Formula; Theory; Ti-O bond length in the transition state (breaking bond) [Å]; Absolute value of the transition-state imaginary frequency, frozen slab [1/cm]; Q_ads^TS (Bader, net) [e]; ΔZPE‡ (forward) [eV]
the reaction Ti(CH3CH(CH3)O)2(NH)* → Ti(CH3CH(CH3)O)(NH)* + CH3CH(CH3)O* on N/Ti-terminated TiN(100); rev-vdW-DF2; 3.00; 93; -0.82; -0.04